DFT results

Crystal; Symmetry; System; Functional; Remark; net magnetization [μB/atom]
FeCoB₂; Pmn2₁; -; AM05; -; 0.28
CoNiSi₂; Pmm2; -; WC; -; 0.07
FeBr₂; -; 2D form, parallel bilayer, Br-on-Fe stacking; r²SCAN+rVV10; -; 1.33
Sr2TiRuO6; P4/mmm; -; PBE; doubtful: the k-mesh, or the interpolation on it, may be too coarse; 0.02
CoCl₂; -; 2D form, parallel bilayer, Cl-on-Co stacking; LDA; -; 1.00
PdRuCo₈; P2/c; superlattice, 2/2 stacking; optB86b-vdW; -; 1.27
Eu₂STe; P4/mmm; -; LDA (VWN); -; 3.48
Hf₂TiCrN₄; P-3m1; superlattice, 1/1 stacking; LDA; -; 0.28
NiClBr; -; sheet, two layers, turned 180°, Cl over Ni; LDA (VWN)+U; -; 0.67